DFT results

| Crystal | Case | Theory | Bader charge on the V atom [e] | Atomic moment of vanadium by Hirshfeld analysis [μ_B] | Spin moment of the whole cell (N↑ − N↓) [μ_B] | Shortest V-Se distance [Å] | Shortest V-Mo distance [Å] |
|---|---|---|---|---|---|---|---|
| one vanadium atom on free-standing monolayer 1H-MoSe2 with a vacancy of one molybdenum and all its six selenium neighbours | relaxed adsorption geometry | r²SCAN+rVV10 | 1.21 | 2.21 | 5 | 2.47 | 3.02 |